Formula; Symmetry; System; Functional; Work function [eV]
(0001) rhombohedral Hf3Zr2Hg2C2N2 surface; R-3m; -; r2SCAN; 4.41
(001) MnP-type cobalt arsenide surface; -; -; r2SCAN; 4.98
(111) orthorhombic TiVB3 surface; Cmcm; -; r2SCAN; 4.41
(110) tetragonal MgNiAl2 surface; P4/mmm; spin polarization neglected; r2SCAN; 4.07
(101) tetragonal Ta2Co5Rh surface; P4/mmm; -; r2SCAN; 4.46
(110) AuCu3-type YPt3 surface; -; -; r2SCAN; 4.26
Zr2W3Re; R-3m; (20-25) surface; LDA; 4.14
(112) orthorhombic La3CBi surface; Pnma; -; r2SCAN; 2.52
(11-20) hexagonal CaRh3Ga2 surface; P6/mmm; -; r2SCAN; 3.90
ScNi3; R-3m; (10-17) surface; r2SCAN; 4.20
(101) orthorhombic TaCoSi surface; Pnma; spin polarization neglected; PBEsol; 4.27
(112) tetragonal PrNi2As2 surface; P4/nmm; spin polarization neglected; r2SCAN; 4.00
B82-Zr2Al; P63/mmc; (10-12) surface; r2SCAN; 3.77
(111) triclinic La2Tm3Ru2 surface; P-1; -; PBEsol; 2.62
(10-13) hexagonal NiCuGe surface; P63/mmc; spin polarization neglected; r2SCAN; 4.70
Zr19C16As4; C2/m; (106) surface; r2SCAN; 4.19
(001) tetragonal Nb3Zn surface; P4/nmm; -; r2SCAN; 4.44
MnCo8; I4/mmm; (211) surface; r2SCAN; 4.44
(001) monoclinic Hf6Hg4C5 surface; C2/m; -; r2SCAN; 4.43
(101) tetragonal LiCu2Se2 surface; P-421m; -; r2SCAN; 5.05
Cu4Se5S; Pmmn; (021) surface; r2SCAN; 5.28
(211) tetragonal VPt8 surface; I4/mmm; -; PBEsol; 5.19
(103) tetragonal Ti3NbTc4 surface; I4/mmm; -; r2SCAN; 3.98
(210) tetragonal niobium tetratelluride surface; P4/mcc; -; r2SCAN+rVV10; 4.21